DFT results

| crystal | symmetry | theory | remark | ΔHf [eV/atom] |
|---|---|---|---|---|
| orthorhombic PdCoNb | Imm2 | r2SCAN+rVV10 | - | -0.09 |
| monoclinic SnZnNa2SeS3 | Cm | MS-B86bl | doubtful: it includes the strain energy of another functional's geometry | -0.75 |
| Ti2MnFeRu4 | I4/mmm | PET-OMat-S (machine-learned potential) | - | -0.32 |
| tetragonal ordered Rb2Te0.5Se0.5 | P4/mmm | RPA@r2SCAN | - | -1.23 |